DFT results

We ran r2SCAN on Ta2WReP4 (P-6m2) and found that its formation energy is -0.63 eV per atom.
When Hf3TaS6TeSe (Cm) is calculated with r2SCAN+D3(BJ), the density is 6.677 g/cm³, the mean distance to the nearest neighbour is 2.532 Å, the lattice constant a is 12.31 Å, the lattice constant b is 7.204 Å, the lattice constant c is 6.256 Å and the β of the conventional cell is 90.31 °.
When L12 CoPt3 is calculated with PBEsol, the density of states within about 0.2 eV of the Fermi level is 1.334 states/eV per atom, the mean Fermi velocity is 3.169 10⁵ m/s, the spin polarisation near the Fermi level is -44.37 % and the largest spin moment on one atom is 1.905 μB. When it is measured, the ordered moment is 1.64 μB (L1_2 ordered, for Co, bulk, chemically ordered, polarized neutron scattering).
When HgPbS2 (P-4m2) (at 0.5 GPa) is calculated with LDA, the calculated band gap is 0.31 eV.
When Fe3CoPd2 (P4/mmm) (with the lattice vectors of Fe3CoNi2) is calculated with MACE-MPA-0 (machine-learned potential), the lowest optical phonon at the zone centre (negative if imaginary) is 93.80 cm⁻¹.
When K2CdBr2Cl2 (C2/m) ((001) in-plane biaxial strain of -1.5%) is calculated with LDA, the volume is 27.6 Å³ per atom.
We ran PBEsol on Hg3S2Se (P-4m2) and found that its lowest optical phonon at the zone centre (negative if imaginary) is 16.45 cm⁻¹, its mean lattice thermal conductivity at 300 K is 0.826 W/(m K), its lattice thermal conductivity across the c axis at 300 K is 0.865 W/(m K), its lattice thermal conductivity along the c axis at 300 K is 0.750 W/(m K) and its mean lattice thermal conductivity at 300 K with a single isotope of each element is 0.828 W/(m K).
When B3Sb2P (Cmc21) is calculated with PBEsol (remark: doubtful), the mean electronic relative permittivity is 11.22 and the long-wavelength refractive index (mean over directions) is 3.349.
When Ba2NiN2 (Fmmm) is calculated with HSE06, the largest spin moment on one atom is 1.274 μB.
We ran rev-vdW-DF2 on Sr2HfSe4 (Pbam) (on the lattice of Sr2HfS4) and found that its calculated smallest direct gap is 0.803 eV.
We ran HSE06 on Ag2InGaSe2Te2 (C2) (+2% biaxial strain in the (001) plane) and found that its longest distance from Se to its first shell of neighbours is 2.795 Å and its strain normal to the (001) plane is -1.593 %.
We ran PBEsol on BaPtInSn2 (Imm2) (+1.6% biaxial strain in the (001) plane) (remark: without LO-TO splitting) and found that its highest zone-center phonon frequency is 176 cm⁻¹.
When RuSi (R-3m) is calculated with SCAN+rVV10, the density of states within about 0.4 eV of the Fermi level is 0.122 states/eV per atom.
We ran r2SCAN+rVV10 on ordered Hf0.5Zr0.5N (I41/amd) and found that its calculated band gap is 0.00 eV.
We ran SevenNet-0 (machine-learned potential) on CaCd3Zn (I4mm) and found that its bulk modulus is 40 GPa.
We ran r2SCAN on AuVS2 (R-3m) and found that its lowest optical phonon at the zone centre (negative if imaginary) is 89.24 cm⁻¹.